Simulation summary

SnLi2GeS4 (Cm, No. 8) (biaxially strained by -1.5% in the (100) plane) was studied in hybrid DFT (HSE06), where its a-axis length equals 8.343 Å, its lattice parameter b equals 9.033 Å, its cell length c equals 5.854 Å, its ρ_calc equals 3.266 g/cm^3, its mean nearest-neighbour distance equals 2.321 Å and its minimum first-shell coordination distance d_min of Li equals 2.441 Å.